Simulation summary

| Formula | Space group | System | Theory | Electronic density of states near the Fermi level (within about 0.4 eV) [states/eV per atom] | Maximum atom-resolved spin moment [μ_B] |
|---|---|---|---|---|---|
| tetragonal Nb2VPt | P4_2/mmc | collinear AFM, moments changing sign from one (001) plane to the next | DFT (r2SCAN) | 0.793 | 1.547 |